First-principles data

According to r2SCAN meta-GGA, the (100) face of Fe$_{4}$Pt$_{2}$Pd$_{3}$ (space group C2/m) (slab thickness = 12.0 Å) has an E$_{surf}$ of 2.1 J/m^2.
According to DFT-LDA, the (001) face of CdGa$_{2}$SnO$_{6}$ (space group C2/c) (slab thickness = 8.3 Å) (remark: doubtful: it includes the strain energy of another functional's geometry) has an E$_{surf}$ of 1.3 J/m^2.
At the MACE-MPA-0 (machine-learned potential) level, the (11-20) face of Ag$_{2}$Cu$_{5}$ (space group R-3m) (slab thickness = 5.3 Å) shows an E$_{surf}$ of 1.1 J/m^2.
According to DFT (PBEsol), the (110) face of SrCa$_{2}$Zn$_{3}$ (space group P4/mmm) (slab thickness = 5.2 Å) has an E$_{surf}$ of 0.7 J/m^2.
According to HSE06 hybrid DFT, the (100) surface of Ag2Sn (space group I4/mmm) (3.6 Å film) (remark: doubtful: it includes the strain energy of another functional's geometry) has an E$_{surf}$ of 0.7 J/m^2.
At the HSE06 hybrid DFT level, the (100) face of MoRu$_{2}$Ni (space group Imm2) (slab thickness = 8.1 Å) (remark: doubtful: it includes the strain energy of another functional's geometry) shows an E$_{surf}$ of 2.8 J/m^2.
According to DFT (PBEsol), the (110) face of K$_{2}$LaO$_{6}$At (space group Fm-3m) (slab thickness = 9.2 Å) has an E$_{surf}$ of 0.9 J/m^2.
At the DFT (PBEsol) level, the (11-20) face of BaAu$_{3}$Si (space group R3m) (slab thickness = 16.9 Å) (remark: doubtful: the cells may differ in a second way, such as a distortion that only some of them made, so their differences needn't come from the stated change) shows an E$_{surf}$ of 0.9 J/m^2.
At the r2SCAN+D3(BJ)-ATM level, the (110) face of Ba$_{5}$Bi$_{2}$O$_{2}$ (space group C2/m) (slab thickness = 10.3 Å) shows an E$_{surf}$ of 0.5 J/m^2.
According to r2SCAN+rVV10, the (100) face of WMoC$_{2}$ (space group Imm2) (slab thickness = 5.8 Å) has an E$_{surf}$ of 4.2 J/m^2.
At the DFT (PBEsol) level, the (100) face of Al$_{3}$PAs$_{2}$ (space group C2) (slab thickness = 17.8 Å) shows an E$_{surf}$ of 0.9 J/m^2.
At the DFT (PBEsol) level, the (100) face of UVC$_{2}$ (space group Pnma) (slab thickness = 11.0 Å) shows an E$_{surf}$ of 3.6 J/m^2.
According to WC, the (10-10) face of KSrBi (space group P6$_{3}$/mmc) (slab thickness = 5.1 Å) has an E$_{surf}$ of 0.9 J/m^2.
At the PET-MAD-S 1.6 (machine-learned potential) level, the (101) face of PtAu$_{4}$ (space group I4/m) (slab thickness = 6.9 Å) shows an E$_{surf}$ of 1.3 J/m^2.
According to optB88-vdW, the (101) face of Zr$_{4}$IrPt (space group P4/mcc) (slab thickness = 6.3 Å) (remark: doubtful: it includes the strain energy of another functional's geometry) has an E$_{surf}$ of 2.0 J/m^2.
At the r2SCAN meta-GGA level, the (111) surface of Ba6Sr2Pd (space group Fm-3m) (21.6 Å film) shows an E$_{surf}$ of 0.3 J/m^2.
According to DFT (PBEsol), the (010) face of CsNa$_{2}$F$_{3}$ (space group Immm) (slab thickness = 9.1 Å) has an E$_{surf}$ of 0.3 J/m^2.
At the HSE06 hybrid DFT level, the (11-20) face of tricalcium dinitride (space group P-3m1) (slab thickness = 11.5 Å) shows an E$_{surf}$ of 1.1 J/m^2.
At the HISS level, the (110) face of Ti$_{2}$Se (space group C2/m) (slab thickness = 9.8 Å) (remark: doubtful: it includes the strain energy of another functional's geometry) shows an E$_{surf}$ of 1.5 J/m^2.
At the HISS+SOC level, the (110) face of NbNi (space group P4/mmm) (slab thickness = 7.6 Å) (remark: doubtful: it includes the strain energy of another functional's geometry) shows an E$_{surf}$ of 2.5 J/m^2.
According to r2SCAN meta-GGA, the (010) face of Cu$_{2}$SnTe$_{3}$ (space group Imm2) (slab thickness = 19.3 Å) has an E$_{surf}$ of 0.3 J/m^2.
At the PET-MAD-S 1.6 (machine-learned potential) level, the (010) face of TiTaMo$_{3}$ (space group Fmm2) (slab thickness = 6.8 Å) shows an E$_{surf}$ of 2.7 J/m^2.
At the r2SCAN+SOC level, the (001) face of CaLaSe$_{2}$ (space group I4$_{1}$/amd) (slab thickness = 8.9 Å) (remark: doubtful: it includes the strain energy of another functional's geometry) shows an E$_{surf}$ of 0.5 J/m^2.
According to HSE06 hybrid DFT, the (100) face of Cu$_{2}$CdSiS$_{4}$ (space group I-42m) (slab thickness = 13.5 Å) has an E$_{surf}$ of 0.8 J/m^2.